Compound  System  Theory  Shortest Rh-Rh internuclear distance in the cluster [Å]  Shortest adsorbate–N(surface) distance [Å]  Total Bader charge of the cluster [e]  net spin magnetization of the cluster by Hirshfeld partitioning [μ_B]  Cluster–support adhesion energy, E_adh (gas-phase cluster fixed in the adsorbed geometry as reference, positive for binding) [eV]
2-atom Rh cluster on a single sheet of h-BN  lowest flat-lying form  r²SCAN+rVV10  2.42  2.07  0.10  1.9  1.46